- CaCdO2 [P4/mmm]: r2SCAN with independent particles and HSE06's gap, where absorption reaches 1 per μm (remark: by direct transitions alone, 1.05 eV above the indirect gap) absorption onset (α = 1 μm⁻¹) 2.83 eV
- SrTi(PO4)2 [C2/c]: r2SCAN with independent particles and HSE06's gap, where absorption reaches 1 per μm absorption onset (α = 1 μm⁻¹) 4.59 eV
- CsCu3S2 [P-3m1]: r2SCAN with independent particles and HSE06's gap, where absorption reaches 1 per μm (remark: by direct transitions alone, 0.20 eV above the indirect gap) absorption onset (α = 1 μm⁻¹) 2.89 eV
- Hg3BO3 [R-3c]: r2SCAN with independent particles and HSE06's gap, where absorption reaches 1 per μm (remark: by direct transitions alone, 0.22 eV above the indirect gap) absorption onset (α = 1 μm⁻¹) 3.89 eV
- K2Na2BaP2 [R-3m]: r2SCAN+rVV10 with independent particles and HSE06's gap, where absorption reaches 1 per μm (remark: by direct transitions alone, 0.13 eV above the indirect gap) absorption onset (α = 1 μm⁻¹) 1.66 eV
- K2SiP2 [Ibam]: r2SCAN+rVV10 with independent particles and HSE06's gap, where absorption reaches 1 per μm (remark: by direct transitions alone, 0.60 eV above the indirect gap) absorption onset (α = 1 μm⁻¹) 2.58 eV
- ZnP2S3 [P3]: r2SCAN+rVV10 with independent particles and HSE06's gap, where absorption reaches 1 per μm (remark: by direct transitions alone, 0.43 eV above the indirect gap) absorption onset (α = 1 μm⁻¹) 3.72 eV
- B3P4N3Se2 [P3]: r2SCAN with independent particles and HSE06's gap, where absorption reaches 1 per μm absorption onset (α = 1 μm⁻¹) 3.39 eV
- CaInBrCl2 [Cmcm]: r2SCAN+rVV10 with independent particles and HSE06's gap, where absorption reaches 1 per μm (remark: by direct transitions alone, 0.09 eV above the indirect gap) absorption onset (α = 1 μm⁻¹) 4.07 eV
- Li2ThCl6 [P-31m], gap: HSE06, wavelength: 589, thickness: 500: r2SCAN+rVV10 with independent particles and HSE06's gap, where absorption reaches 1 per μm (remark: by direct transitions alone, 0.03 eV above the indirect gap) absorption onset (α = 1 μm⁻¹) 6.30 eV
- NaMgAs [P4/nmm]: r2SCAN+rVV10 with independent particles and HSE06's gap, where absorption reaches 1 per μm absorption onset (α = 1 μm⁻¹) 1.87 eV
- LuWSe2Br3 [P3]: r2SCAN+rVV10 with independent particles and HSE06's gap, where absorption reaches 1 per μm absorption onset (α = 1 μm⁻¹) 1.87 eV
- KPd2Se3 [R-3m]: an independent-particle absorption spectrum (r2SCAN, shifted to HSE06's gap) absorption onset (α = 1 μm⁻¹) 1.16 eV, independent-particle electronic dielectric constant 11.12, polarization anisotropy of the absorption onset 0.09 eV, computed absorption onset relative to the band gap 0.03 eV
- ScSBr [Pmmn]: r2SCAN with independent particles and HSE06's gap, where absorption reaches 1 per μm absorption onset (α = 1 μm⁻¹) 3.37 eV
- ordered Ta0.5Nb0.5Cl4 [C2]: r2SCAN+rVV10 with independent particles and HSE06's gap, where absorption reaches 1 per μm (remark: 0.54 eV above the gap) absorption onset (α = 1 μm⁻¹) 2.62 eV
- KAuBr2 [I4/mcm]: r2SCAN+rVV10 with independent particles and HSE06's gap, where absorption reaches 1 per μm (remark: by direct transitions alone, 0.59 eV above the indirect gap) absorption onset (α = 1 μm⁻¹) 4.05 eV